DFT results

## amorphous Si3N4 with 4.3 NH2 and 4.3 NH per nm², reaction N-H* + Hf(NO3)4 → N-Hf(NO3)3* + HNO3 at a full inhibitor layer of acetylacetone (enol) (bound by Hacac + NH2* → C5H7O2* + NH3; 3.4 per nm²), less one molecule per cell,, 1.16 nm² cell, gas at 10 Pa
transition-state theory on HSE06-D3(BJ)//r2SCAN+rVV10 results
remark: not checked against measurements; from a constrained structure, not a true saddle; its edge-sharing tetrahedra may be unusually reactive; one patch of a glass that a learned potential made; the slab has a lower form; the true top may be higher; with estimated vibrations
log10 of the net turnover frequency in s⁻¹ at 150 °C, neglecting competing reactions: -23.0
log10 of the net turnover frequency in s⁻¹ at 250 °C, neglecting competing reactions: -19.1
log10 of the net turnover frequency in s⁻¹ at 350 °C, neglecting competing reactions: -16.6

## unsupported (010) nanosheet comprising 2 cationic layers of m-ZrO₂ (P21/c), bare
one-shot HSE06 on r2SCAN+rVV10 orbitals and geometries results
remark: not checked against measurements; it may have no barrier to the lower form; only metastable
surface energy (mean of both faces): 1.98 J m-2
energy with respect to the bulk monoclinic (P21/c) phase: 1653.7 meV per cation

## aqueous cleavage of the Hf-N bond of Hf(NH2)3-NHHf(NH2)3 (a cluster model of a nitrogen-rich nitride of Hf) by water, 3 further explicit waters, in pure water, hydrolysis
ωB97M-V/C-PCM//B3LYP-D4 results
remark: this method missed its lab check; includes the metal's uptake of water; the metal may hold too few waters; forms with a further bridge, which can be much lower, were left out
ΔGRC relative to isolated reactants (T = 25 °C): -377.2 kJ mol⁻¹
free energy barrier to Hf–N bond breaking measured from the isolated reactants at 25 °C: -312.9 kJ mol⁻¹
relative Gibbs energy of the post-reaction complex (25 °C, separated reactants as zero): -323.9 kJ mol⁻¹

## bare non-crystalline InGaZnO₄, surface Zn atom (bonded to 3 O, and to 2 F of the adsorbate; 3.1 Å below the adsorbate-free surface's top heavy atom) beside reacted F2 (split into F (on Ga and Zn) and F (on Zn)), coverage 0.86 per nm²
HSE06 ΔSCF on r2SCAN+rVV10 geometries results
remark: its lab check passed, but had no case like this; one small patch, and a learned potential made the glass; its calibration, in a metal, may not carry over; other products may be lower
Zn 2p3/2 XPS peak position on a binding-energy scale zeroed at the adsorbate-free surface's vacuum level and calibrated with one measured line: 1027.78 eV

## gas-phase reaction WCl6 + NH3 → WCl5(NH2) + HCl
PBE0-D3(BJ) results
size of the imaginary frequency along the reaction coordinate at the transition state: 264 1/cm
dTS(N-H), breaking bond: 1.133 Å
dTS(W-Cl), breaking bond: 3.585 Å
r‡(Cl···H), forming: 1.699 Å
r‡(W···N), forming: 2.144 Å

## adsorbed MoCl₅ on clean InP(110), coverage 0.68 per nm², intact
r2SCAN+rVV10 results
remark: partly dissociated, with a bond stretched by over 18%
shortest bond from adsorbate Cl to surface In: 2.54 Å
shortest bond from adsorbate Mo to surface P: 2.44 Å
maximum adsorption-induced Mo–Cl bond length change: 0.442 Å

## clean molybdenum (110) surface, reaction C2H3O* → CH3* + CO* at a full inhibitor layer of acetic acid (bound by AcOH → C2H3O* + O* + ½ H2; 3.9 per nm²), 1.54 nm² cell
transition-state theory on optB88-vdW//r2SCAN+rVV10 results
remark: r2SCAN+rVV10 missed its lab check on layers' densities and losses; faster ways of decomposing weren't searched; the product can fall back, so it assumes a further step that takes 1 s; the products may lie far above their lowest places
log10 of the net turnover frequency in s⁻¹ at 150 °C, neglecting competing reactions: -11.5
log10 of the net turnover frequency in s⁻¹ at 250 °C, neglecting competing reactions: -9.3
log10 of the net turnover frequency in s⁻¹ at 350 °C, neglecting competing reactions: -7.8
log10 of the net turnover frequency in s⁻¹ at 450 °C, neglecting competing reactions: -6.7

## Si(110), with one H on each top Si atom, surface Si atom (bonded to 3 Si, and to C of the adsorbate; level with the adsorbate-free surface's top heavy atom) beside reacted CF2 (turned into CHF2 (with H from the slab, on Si)), coverage 0.80 per nm²
HSE06 ΔSCF on r2SCAN+rVV10 geometries results
remark: other products may be lower
Si 2p3/2 XPS peak position on a binding-energy scale zeroed at the adsorbate-free surface's vacuum level and calibrated with one measured line: 104.26 eV
EB(Si 2p3/2) − EB(substrate Si 2p3/2): 0.30 eV

## wurtzite AlN alloyed with Mg and Si at 16.7% and 16.7% of the cation sites, respectively, (0001) film at -1% biaxial strain, one quasi-random Al32Mg8Si8N48 cell
r2SCAN results
remark: not checked against measurements
lattice parameter a: 3.089 Å
c-axis lattice constant: 5.019 Å

## pyridine adsorbed on fluorinated rutile TiO2(110), with 5.2 terminal F and 5.2 bridging F per nm², coverage 0.87 per nm², intact
HSE06-D3//r2SCAN+rVV10 results
remark: not checked against measurements; depends on the slab's thickness; the surface is metastable, as it has a lower form
E_slab+ads − E_slab − E_ads,free: -0.72 eV

## 4H-carborundum, C-site Pt, 4H polytype, quasi-cubic (k) C site, neutral, 1e20 defects/cm³, averaged over directions
r2SCAN + T-matrix and Boltzmann transport results
remark: this method missed its lab check
phonon thermal conductivity degradation (T = 300 K): 74 %
additional thermal resistivity at 300 K: 6.5 m K/kW

## monoclinic HfO2 (P21/c), C on O's site, in its lowest form at each charge
r2SCAN results
remark: not checked against measurements
trace of the relaxation volume tensor for q = +1, EF at the VBM: 2.3 Å3
relaxation volume (charge state +1, electron reservoir at the CBM): 3.2 Å3

## gas-phase reaction YMeCl2 → YCl2 + Me
PBE0-D3(BJ) results
remark: not checked against measurements
BDE at 298 K: 274.7 kJ mol⁻¹
ΔS(298 K, 1 bar) for the reaction: 134 J/(mol K)

## gaseous SnF2(OH)⁻, singlet, anion of: difluoro(hydroxo)tin
ωB97X-D3(BJ) results
Sn(center)–F(ligand) distance: 2.015 Å
Sn-O internuclear distance: 2.033 Å
F–Sn–F angle: 92 degrees
bond angle ∠(F–Sn–O): 95 degrees

## clean tungsten (110) surface, reaction HfCp(NMe2)3 → Hf(C5H5)(NMe2)2* + NMe2* (HfCp(NMe2)3 = (cyclopentadienyl)tris(dimethylamido)hafnium) at a full inhibitor layer of thiophene (bound by thiophene → C4H4S*; 2.7 per nm²), 1.48 nm² cell, gas at 10 Pa
transition-state theory on r2SCAN+rVV10 results
remark: not checked against measurements; other bonds change too; with estimated vibrations
log10 of the frequency factor for reaction of the adsorbed molecule in s⁻¹ at 250 °C: 8.2
log10 of the rate constant from the adsorbed state in s⁻¹ at 250 °C: -2.0

## the reaction SiCl3I* → SiCl3* + I* on Si-terminated NbSi2(10-12)
RPBE//rev-vdW-DF2 results
remark: the reactant is unbound in this method, so this means little
reaction barrier measured from the adsorbed reactant: 0.33 eV

## gas-phase reaction Pb(OH)4 → Pb(OH)3 + OH
a collision-limit estimate on ωB97M-V//PBE0-D3(BJ) results
remark: not checked against measurements
log10 of the upper-bound first-order rate constant (s⁻¹) in the high-pressure limit at 200 °C: -9.1
log10 of the upper-bound first-order rate constant (s⁻¹) in the high-pressure limit at 300 °C: -4.4
log10 of the upper-bound first-order rate constant (s⁻¹) in the high-pressure limit at 400 °C: -1.1

## gaseous SiMe2(SiH3), name: dimethyl(silyl)silicon
ωB97M-V without VV10//ωB97X-D3(BJ) results
remark: not checked against measurements
mean electronic polarisability at zero frequency: 13.6 Å3

## the reaction CHCC(C)CC* → CCCC* + CHC* on Ru(10-11)
harmonic transition-state theory on rev-vdW-DF2 results
remark: this method missed its lab check on barriers
log10(kf/s⁻¹) at 200 °C: 3.4
log10(kf/s⁻¹) at 300 °C: 5.1
log10(kf/s⁻¹) at 400 °C: 6.4
log10 of the reverse rate constant in s⁻¹ at 300 °C, per site at unit coverages: 1.0

## (10-11) dipalladium silicide surface (P-62m, No. 189), outer planes as cut: Pd/Pd/Pd/Si at depths of 0.0/0.3/0.8/1.0 Å
RPBE//rev-vdW-DF2 results
remark: not checked against measurements
surface energy (at mid-range chemical potentials): 1.23 J m-2

## pyrite copper ditelluride, r2SCAN structure
PBEsol results
G/A (ballistic) across (001): 0.372 ×10¹⁵ S/m²
G/A (ballistic) across (110): 0.370 ×10¹⁵ S/m²
G/A (ballistic) across (111): 0.375 ×10¹⁵ S/m²

## OH-terminated a-WO₃ (4.1 OH/nm²) as a model for tungsten native oxide, HfCl4 adsorbed on a full inhibitor layer of bis(dimethylamino)dimethylsilane (bound by SiMe2(NMe2)2 + 2 H* → SiC4H13N* + C2H7N; 2.0 per nm²), 1.46 nm² cell, gas at 10 Pa
transition-state theory on r2SCAN+rVV10 results
remark: not checked against measurements; one patch of a glass that a learned potential made; other bonds change too; with estimated vibrations
log10 of the equilibrium site occupancy (fraction of sites) by the intact molecule at 250 °C, neglecting reactions: -0.9

## gas-phase reaction MoCpMe(CO)3 → MoMe(CO)3 + Cp
a collision-limit estimate on ωB97M(2)//PBE0-D3(BJ) results
remark: not checked against measurements; far from the other functionals
log10 of the upper-bound first-order rate constant (s⁻¹) in the high-pressure limit at 200 °C: -28.9
log10 of the upper-bound first-order rate constant (s⁻¹) in the high-pressure limit at 300 °C: -20.2
log10 of the upper-bound first-order rate constant (s⁻¹) in the high-pressure limit at 400 °C: -14.0

## α-cristobalite SiO2(101) with 4.9 single silanols per nm², C atom (in C4H12NOSi; bonded to 3 H and C; one of 2 alike) of the adsorbed product of the step O-SiH2(NEt2)* + N2O → O-SiH(NEt2)(OH)* + N2 (earlier: SiH2(NEt2)2 binds at O-H and loses NEt2 as HNEt2), coverage 0.61 per nm²
r2SCAN ΔSCF on r2SCAN+rVV10 geometries results
remark: not checked against measurements; the product may have lower forms
core-level C 1s binding-energy shift (relative to C bonded to 3 H and C in gaseous SiH2(NEt2)2): 0.05 eV
initial-state part of the C 1s shift (relative to C bonded to 3 H and C in gaseous SiH2(NEt2)2): 0.48 eV
final-state (screening) part of the C 1s shift (relative to C bonded to 3 H and C in gaseous SiH2(NEt2)2): -0.43 eV